surface step cyclo[C(CH2CH3)(SiCl2)CHCHCHCH]* → cyclo[C(CH2CH3)(SiCl)CHCHCHCH]* + Cl* on the Ni-terminated δ-Ni2Si(100) surface, axes b < a < c
functional: rev-vdW-DF2
Si-Cl distance in the transition state (breaking bond): 3.01 Å
magnitude of the transition state's imaginary frequency (rigid slab): 73 cm-1
net Bader charge on the adsorbate in the transition state: -0.27 e
zero-point correction to the forward barrier: -0.02 eV

dissociation of adsorbed SiCl3I into SiCl2I* and Cl* on Si-terminated t-MoSi2(112) (tetragonal)
functional: rev-vdW-DF2
Si-Cl distance in the transition state (breaking bond): 2.30 Å
magnitude of the transition state's imaginary frequency (rigid slab): 90 cm-1
net Bader charge on the adsorbate in the transition state: -0.49 e
zero-point correction to the forward barrier: -0.05 eV

the reaction SiCl* → Cl* + Si* on Si-terminated CoSi2(111)
functional: rev-vdW-DF2
Si-Cl distance in the transition state (breaking bond): 3.12 Å
magnitude of the transition state's imaginary frequency (rigid slab): 93 cm-1
net Bader charge on the adsorbate in the transition state: -0.42 e
zero-point correction to the forward barrier: -0.03 eV

splitting of chemisorbed SiCl3 into adsorbed SiCl2 and a chlorine adatom on Si-terminated NiSi2(111)
functional: rev-vdW-DF2
Si-Cl distance in the transition state (breaking bond): 2.32 Å
magnitude of the transition state's imaginary frequency (rigid slab): 79 cm-1
net Bader charge on the adsorbate in the transition state: -0.31 e
zero-point correction to the forward barrier: -0.03 eV

loss of one Cl atom from adsorbed SiClCH3 to the Ni/Si-terminated NiSi(111) surface, leaving SiCH3* and Cl*
functional: rev-vdW-DF2
Si-Cl distance in the transition state (breaking bond): 2.47 Å
magnitude of the transition state's imaginary frequency (rigid slab): 83 cm-1
net Bader charge on the adsorbate in the transition state: -0.45 e
zero-point correction to the forward barrier: -0.02 eV

SiHCl(a) → SiH(a) + Cl(a) on the Mo(321) facet
functional: rev-vdW-DF2
Si-Cl distance in the transition state (breaking bond): 2.34 Å
magnitude of the transition state's imaginary frequency (rigid slab): 61 cm-1
net Bader charge on the adsorbate in the transition state: -0.70 e
zero-point correction to the forward barrier: -0.02 eV

splitting of chemisorbed SiH2Cl2 into adsorbed SiH2Cl and a chlorine adatom on Si-terminated Mo3Si(110)
functional: rev-vdW-DF2
Si-Cl distance in the transition state (breaking bond): 2.72 Å
magnitude of the transition state's imaginary frequency (rigid slab): 84 cm-1
net Bader charge on the adsorbate in the transition state: -0.86 e
zero-point correction to the forward barrier: -0.02 eV

loss of one Cl atom from adsorbed SiCl4 to the Co/Si-terminated CoSi(100) surface, leaving SiCl3* and Cl*
functional: rev-vdW-DF2
Si-Cl distance in the transition state (breaking bond): 2.10 Å
magnitude of the transition state's imaginary frequency (rigid slab): 121 cm-1
net Bader charge on the adsorbate in the transition state: -0.33 e
zero-point correction to the forward barrier: -0.04 eV

cyclo[C(CH3)(SiCl)CHCHCHCH]* → cyclo[C(CH3)(Si)CHCHCHCH]* + Cl* on Si-terminated PtSi(011) (b < a < c)
functional: rev-vdW-DF2
Si-Cl distance in the transition state (breaking bond): 2.68 Å
magnitude of the transition state's imaginary frequency (rigid slab): 59 cm-1
net Bader charge on the adsorbate in the transition state: -0.78 e
zero-point correction to the forward barrier: -0.03 eV

splitting of chemisorbed SiHCl into adsorbed SiH and a chlorine adatom on Si-terminated Mo5Si3(110)
functional: rev-vdW-DF2
Si-Cl distance in the transition state (breaking bond): 2.83 Å
magnitude of the transition state's imaginary frequency (rigid slab): 138 cm-1
net Bader charge on the adsorbate in the transition state: -0.55 e
zero-point correction to the forward barrier: -0.03 eV

splitting of chemisorbed SiClF into adsorbed SiF and a chlorine adatom on Si-terminated TaSi2(10-12)
functional: rev-vdW-DF2
remark: the saddle is mainly another motion than the bond's breaking
Si-Cl distance in the transition state (breaking bond): 2.15 Å
magnitude of the transition state's imaginary frequency (rigid slab): 39 cm-1
net Bader charge on the adsorbate in the transition state: -0.26 e
zero-point correction to the forward barrier: 0.00 eV

surface reaction SiCl2(ads) → SiCl(ads) + Cl(ads) on C49-TiSi2(021) with Si termination (lattice parameters a < c < b)
functional: rev-vdW-DF2
Si-Cl distance in the transition state (breaking bond): 2.38 Å
magnitude of the transition state's imaginary frequency (rigid slab): 35 cm-1
net Bader charge on the adsorbate in the transition state: -0.50 e
zero-point correction to the forward barrier: -0.02 eV

SiHCl(a) → SiH(a) + Cl(a) on the Ir(111) facet
functional: rev-vdW-DF2
Si-Cl distance in the transition state (breaking bond): 2.60 Å
magnitude of the transition state's imaginary frequency (rigid slab): 115 cm-1
net Bader charge on the adsorbate in the transition state: 0.76 e
zero-point correction to the forward barrier: -0.02 eV

SiCl3F* ⟶ SiCl2F* + Cl* dissociation on the mixed Ru/Si-terminated (110) facet of RuSi (CsCl type)
functional: rev-vdW-DF2
remark: DFT didn't follow the whole path
Si-Cl distance in the transition state (breaking bond): 2.12 Å
magnitude of the transition state's imaginary frequency (rigid slab): 100 cm-1
net Bader charge on the adsorbate in the transition state: -0.22 e
zero-point correction to the forward barrier: -0.02 eV